Simulation summary

Q: What does r2SCAN+rVV10 give for Cu adatom on a free-standing 1T-PtSe$_2$ monolayer containing a single top-layer Se vacancy (at the transition state for passing through) (remark: the spin state depends on the k-mesh; the highest hop lies on one face, not in the crossing)?
A: The m$_{Hirshfeld}$(Cu) is 0.12 μB and the net spin moment is 1 μB.